DFT results

- LaHfSbO₅ (C222₁), treated as non-magnetic: r2SCAN+rVV10 E_form -3.03 eV per atom
- Cu₂AgP₂ (P1): r2SCAN+rVV10 theoretical energy band gap 0.00 eV
- CaCl₂F₈ (P4/mcc): the RPA on formation and cohesion (on r2SCAN's orbitals) formation energy in the random phase approximation -1.42 eV per atom, cohesive energy in the random-phase approximation 2.30 eV per atom
- Zr2Mn5Sn3 (P4mm): r2SCAN E_form -0.27 eV per atom